| Formula | Space group | System | Theory | Remark | Result |
|---|---|---|---|---|---|
| the reaction CNH2* → NH2* + C* on Ir(111) | - | - | harmonic transition-state theory on RPBE//rev-vdW-DF2 | - | log₁₀ of the forward rate constant kf (s⁻¹) at 200 °C -7.3; log₁₀ of the forward rate constant kf (s⁻¹) at 300 °C -3.8; log₁₀ of the forward rate constant kf (s⁻¹) at 400 °C -1.4; log10 of the site-normalized backward rate constant in s⁻¹ at unit coverages, 300 °C 2.7 |
| tetragonal ZrCo2Si2 | I4/mmm, tetragonal | r2SCAN structure | HSE06 + Boltzmann transport with a constant mean free path | the same calculation in r2SCAN missed its lab check | weak-field ordinary Hall coefficient at 295 K with the magnetic field along the a axis 0.289 ×10⁻¹⁰ m³/C; ordinary weak-field Hall coefficient at 295 K with the field along the c axis (negative for electron-like carriers) 0.111 ×10⁻¹⁰ m³/C; orientationally averaged weak-field ordinary Hall coefficient at 295 K 0.230 ×10⁻¹⁰ m³/C |
| gaseous RuFCl3⁺ | - | doublet, cation of: trichlorofluororuthenium | ωB97M-V//ωB97X-D3(BJ) | - | E_elec(S = 3/2) − E_elec(S = 1/2) 0.29 eV |
| reaction 2 MoO2Cl2(g) + 8 HCOOH(g) → Mo(s) + MoCl4(g) + 8 CO2(g) + 4 H2(g) + 4 H2O(g) | - | - | ωB97M-V with measured sublimation enthalpies | this method missed its lab check | 298 K reaction enthalpy -2.44 eV |
| GaN:Sc (16.7 cat%), layered hexagonal structure with the layers fixed flat | - | clamped to the wurtzite phase's (0001) plane at +2% biaxial strain, one quasi-random Ga40Sc8N48 cell | LDA | not checked against measurements | lattice constant a 3.272 angstrom; c-axis lattice constant 4.723 angstrom |
| gaseous SeBr3 | - | name: selenium tribromide | ωB97M-V//ωB97X-D3(BJ) | not checked against measurements | ionisation energy (vertical) 8.97 eV; adiabatic ionisation energy 7.84 eV; vertical electron affinity 3.08 eV; AEA 3.94 eV; negative-ion vertical detachment energy 4.37 eV |
| the reaction Si2H6* + I* → SiH3SiH2* + HI* on Si-terminated TaSi2(10-12) precovered with 6.5 I per nm² | - | 1.53 nm² cell | r2SCAN+rVV10//rev-vdW-DF2 | the same calculation in rev-vdW-DF2 missed its lab check on clean surfaces' barriers; the surface itself rearranges; an adsorbed state may be short-lived; the barrier may be too high, as the path starts above the reactants' lowest state; the layer rearranges into a higher form than its reference, and a lower one may exist; the search may have missed a lower arrangement of the layer; only an estimate, as no saddle converged | ΔE‡ from the separately adsorbed reactants 2.85 eV; Ea of the reverse step, with the products adsorbed apart as the reference 2.08 eV |
| Mo(110) under a methylated silica monolayer that faces it with 4 hydroxyl groups per Si8O12 cell | - | a model of a low-k dielectric | r²SCAN | not checked against measurements; an idealized interface | work of adhesion per unit area 0.194 J/m2 |
| Ga2O3 with an amorphous structure | - | O atom (of a hydroxyl; neighbours Ga at 1.87 Å (which has 4 O), Ga at 1.95 Å (5 O); H at 1.002 Å; 1.0 Å from the defect) at interstitial H (charge +1; as a hydroxyl; nearest metals Ga at 2.4 Å, Ga at 2.4 Å, Ga at 2.7 Å, Ga at 2.7 Å and Ga at 2.7 Å) | r2SCAN with a full core hole | such values missed their lab check; a learned potential made the glass | ΔE_onset (O K-edge XAS, relative to the same atom without the defect) 1.97 eV; O K-edge XAS centroid shift vs. the same atom in the defect-free structure 0.97 eV |
| interstitial O2 in an amorphous In–Ga–Zn oxide with atomic ratio In:Ga:Zn = 4:1:1 | - | - | HISS | a learned potential made the glass; not checked against measurements, and a related check on crystals missed | std. dev. of the (0/-2) CTL over sites bordering voids 0.22 eV; std. dev. of the (0/-1) CTL over sites bordering voids 0.25 eV; std. dev. of the (-1/-2) CTL over sites bordering voids 0.33 eV |
| α-cristobalite SiO2(101) surface with 4.9 single silanol groups per nm² | - | In atom (in C5H14InO; bonded to 2 C and O, and to O of the surface) of reacted InMe2(OiPr) (turned into C5H14InO (with H from the slab, on O)), coverage 0.61 per nm² | r2SCAN ΔSCF on r2SCAN+rVV10 geometries | its lab check passed, but had no case like this; its calibration, in a metal, may not carry over; other products may be lower | In 3d5/2 BE (vs. E_vac of the adsorbate-free surface, one-point calibration to experiment) 450.45 eV |
| gas-phase dissociation F2⁻ (much stretched) → F⁻ + F | - | parent molecule: fluorine | ωB97M-V//ωB97X-D3(BJ) | not checked against measurements | dissociation energy D_0 1.48 eV |
| gaseous ZrClBr2 | - | name: dibromochlorozirconium | PBE0-D3(BJ)//ωB97X-D3(BJ) | not checked against measurements | adiabatic ionisation energy 7.68 eV; vertical electron affinity 1.25 eV |
| monoclinic hafnium dioxide | - | Ca-N pair (Ca_{Hf}–N_{O}), charge +2, at a 3-fold site of O, C1 symmetry | PBEsol at r2SCAN's lattice | - | interatomic distance d_N–O from the defect N, averaged over 2 adjacent O atoms 1.367 angstrom |
| Zn-Ti co-doped wurtzite AlN with 16.7% Zn and 16.7% Ti on the cation sites | - | (0001) film at 0% biaxial strain, one quasi-random Al32Zn8Ti8N48 cell | r2SCAN+rVV10 | not checked against measurements | ε⊥^S (static, E ⊥ c) 9.90; ε33^S (static) 12.30 |
| Si-doped rutile TiO2 (1 Si replacing Ti in 8 formula units) | - | (110) film at -2% biaxial strain, space group C2/m | GGA-PBEsol | not checked against measurements; for one orientation of the dopants | total-energy difference (strained minus stress-free cell) 44.5 meV per formula unit; in-plane stress (σxx + σyy)/2 (tensile positive) -11.8 GPa |
| t-Hf0.5Zr0.5O2:Be (P42/nmc) with 6.25% Be on the cation sublattice and 3.12% charge-compensating V_O on the O sublattice | - | stress-free, one quasi-random Hf15Zr15Be2O62 cell | r2SCAN+rVV10 | not checked against measurements | shortest edge length of the pseudo-cubic unit cell 5.049 angstrom; length of the middle pseudocubic axis 5.062 angstrom; max(apc, bpc, cpc) 5.156 angstrom |
| amorphous Si3N4 bearing 4.3 fluorine atoms and 4.3 NH groups per square nanometer | - | reaction HfCl4 → HfCl3* + Cl* (opening one of the surface's Si-N bonds), 1.16 nm² cell | r2SCAN+rVV10 | one patch of a glass that a learned potential made; the saddle covers only part of the step; the slab has a lower form | Bader atomic charge of the Si atom taking part in the reaction, at the transition state 3.07 e; Bader atomic charge of the N atom taking part in the reaction, at the transition state -1.79 e; Bader atomic charge of the Hf atom taking part in the reaction, at the transition state 2.45 e; Bader atomic charge of the Cl atom taking part in the reaction, at the transition state -0.73 e |
| TiN(111), with a full layer of O in the places of the next N, and H on one O in three | - | N atom (in a molecule with no bond to the surface; bonded to H and 3 C; donating an H bond to O) of intact adsorbed NMe3, coverage 1.08 per nm² | r2SCAN+rVV10 | an idealized termination | internuclear distance of the nitrogen-hydrogen bond 1.16 angstrom; internuclear distance of the nitrogen-carbon bond 1.47 angstrom; d(H···O) of the donated H-bond 1.31 angstrom; Δz above the uppermost heavy atom of the adsorbate-free surface 2.4 angstrom |
| m-phase HfO2 (P21/c), Sc dopant at 6.25% of cation sites, O vacancies at 1.56% (charge-compensating) and 1.56% (uncompensated) of O sites | - | stress-free, one quasi-random Hf30Sc2O62 cell | HSE06 on r2SCAN+rVV10 geometries | not checked against measurements | theoretical VBM–CBM gap (counting any defect levels) 2.58 eV |
| InGaZnO4 with an amorphous structure | - | Ga atom (bonded to 5 O; 3.43 Å from the defect) at interstitial H (charge -1; as H on metal; nearest metals Zn at 1.7 Å, In at 1.8 Å, Ga at 2.9 Å, Zn at 3.0 Å and In at 3.2 Å) | HSE06 on r2SCAN geometries | such values missed their lab check; a learned potential made the glass; usually not the lowest form at this charge; includes a lasting rearrangement of the glass | gallium-71 quadrupolar coupling C_Q 23.8 MHz |
| amorphous In-Zn oxide (In:Zn = 1:3) | - | Zn atom (bonded to 4 O; 3.88 Å from the defect) at an O vacancy holding one H (charge -1; as H on metal; the missing O was bonded to 4 Zn; nearest metals Zn at 1.3 Å, Zn at 1.7 Å, Zn at 1.7 Å, Zn at 2.8 Å and In at 3.3 Å) | LAK on r2SCAN geometries | such values missed their lab check; a learned potential made the glass; it may ionize in a larger cell; metals trap two of the electrons, and in HSE06 such forms are almost never as stable as charge +1; includes a lasting rearrangement of the glass | ⁶⁷Zn C_Q 19.5 MHz |
| monoclinic zirconium oxide | P21/c, monoclinic | N dopant on an O site, on the 4e site with 3 Zr + 1 O neighbours at a mean 2.21 Å | HSE | a charge may not be stable; not checked against measurements | full width at half maximum of the emission band at 300 K for electron capture at charge 0 0.70 eV |
| CHCCCHCHC adsorbed on the Al/Ir-terminated IrAl(110) surface | - | - | r2SCAN+rVV10//rev-vdW-DF2 | the same calculation in rev-vdW-DF2 missed its lab check | E_form using CH4 gas and H2 gas as references 8.69 eV |
| H loss from cyclic C(CH2CH3)(SiH3)CHCHCHCH* to cyclic C(CH2CH3)(SiH2)CHCHCHCH* and adsorbed H on Si-terminated NiSi2(111) | - | - | harmonic transition-state theory on r2SCAN+rVV10//rev-vdW-DF2 | the same calculation in rev-vdW-DF2 missed its lab check on barriers | log₁₀ of the forward rate constant kf (s⁻¹) at 200 °C 2.7; log₁₀ of the forward rate constant kf (s⁻¹) at 300 °C 4.8; log₁₀ of the forward rate constant kf (s⁻¹) at 400 °C 6.2; log10 of the site-normalized backward rate constant in s⁻¹ at unit coverages, 300 °C -3.0; base-10 logarithm of the reactive sticking coefficient at 300 °C -5.7 |
| perovskite SrTiO3 with 1 Sc for Ti and 1 Ta for Ti in 8 formula units | - | lowest arrangement found, stress-free, space group P1, pseudocubic axes a ≤ b ≤ c, single domain at 0 K and fixed strain | GGA-PBEsol | the same calculation in r2SCAN+rVV10 missed its lab check; functionals give different space groups; seems to include a switch that may be irreversible; the cell is polar, so this may be a frozen ferroelectric's response; omits the quantum motion that keeps real SrTiO3 non-polar | secant permittivity along a between ±1 MV/cm 179; field-induced polarization along a at 1 MV/cm (stiffer sense) 9.99 μC cm⁻²; a-axis stored energy density U at 1 MV/cm for the stiffer polarity 4.18 J/cm³; a-axis polarisation induced by a field of 1 MV/cm in the more polarisable sense 21.60 μC cm⁻²; energy storage density (ESD) at 1 MV/cm in the softer of the ±a directions 3.99 J/cm³ |
| amorphous indium zinc oxide with an atomic In:Zn ratio of 1:5 | - | Zn atom (bonded to 4 O; 1.86 Å from the defect) at an O vacancy (charge +2; the missing O was bonded to 4 Zn; nearest metals Zn at 1.9 Å, Zn at 2.3 Å, Zn at 2.3 Å, Zn at 2.6 Å and Zn at 3.1 Å) | HSE06 on r2SCAN geometries | such values missed their lab check; a learned potential made the glass | ⁶⁷Zn C_Q -37.2 MHz |
| bare RuAl(110) | - | F atom (bonded to N; one of 3 alike) of intact adsorbed NF3, coverage 1.00 per nm² | r2SCAN on r2SCAN+rVV10 geometries | at best metastable, as a reacted form is lower | Bader atomic charge q(F) in the electronic ground state -0.31 e; final-state partial charge on F from Bader analysis, including the charge of the core hole 0.11 e; increase in the adsorbate's Bader electron population with the core hole (an overestimate of the charge transfer) 0.79; CLS_max − CLS_min for F 1s over like atoms (initial state) 0.31 eV |
| dissociation of SnF4(AsH3) into SnF3(AsH3) and F in the gas phase | - | - | B2GP-PLYP-D3(BJ)//ωB97X-D3(BJ) | not checked against measurements | BDE at 0 K 4.62 eV |
| P at the (10-12)[1-210] symmetric tilt grain boundary of hcp Ru | - | one solute atom per 0.69 nm² | r²SCAN | not checked against measurements | E_seg^FS (substitutional site in bulk Ru → as-cleaved surface site, negative = bound) -1.66 eV |
| amorphous In-Ga oxide (In:Ga = 3:1) | - | In atom (with a share of the trapped electrons; neighbours O at 2.09, 2.10, 2.13 and 2.37 Å; nearest metal In at 2.98 Å; 3.73 Å from the defect) at interstitial H (charge -1; as a hydroxyl; nearest metals In at 2.6 Å, In at 2.8 Å, In at 2.8 Å, In at 2.9 Å and Ga at 3.0 Å) | r²SCAN | such values missed their lab check, which had only other elements; a learned potential made the glass; the structure isn't a minimum in HSE06; it may ionize in a larger cell; metals trap two of the electrons, and in HSE06 such forms are almost never as stable as charge +1; includes a lasting rearrangement of the glass | ¹¹⁵In C_Q 156 MHz; EFG asymmetry parameter η 0.65 |
| gaseous ZrHF3 | - | name: trifluorohydridozirconium | ωB97X-D3(BJ) | - | zero-point energy correction 0.331 eV; harmonic frequency of the softest vibrational mode 164 cm-1; highest vibrational frequency in the harmonic approximation 1758 cm-1 |